First-principles data

Task: estimate the PBEsol result for SrCuRuGe₂ [I4̄m2].
Answer: ΔEf -0.37 eV per atom

Q: What does PET-MAD-S 1.6+D3(BJ) (machine-learned potential) give for K2NaLiSSe [Pmm2]?
A: The ΔEf is -1.41 eV per atom.

Q: What does PET-MAD-S 1.6 (machine-learned potential) give for Ir₇Sn [Fm3̄m]?
A: The ΔEf is 0.00 eV per atom.

Q: What does PET-OMAD-S (machine-learned potential) give for Be₄IrAl [F4̄3m]?
A: The ΔEf is -0.54 eV per atom.

Task: estimate the SOGGA result for W₂MoPt [P4/mmm].
Answer: ΔEf -0.05 eV per atom

Task: estimate the PBEsol result for NaBTiO₄ [I4̄].
Answer: ΔEf -2.64 eV per atom

Q: What does PBEsol give for CoIr₃Sb₄TeSe₃ [R3]?
A: The ΔEf is -0.39 eV per atom.

Task: estimate the LDA result for Ta6BSi2 [P-62m] (remark: doubtful: it includes the strain energy of another functional's geometry).
Answer: ΔEf -0.46 eV per atom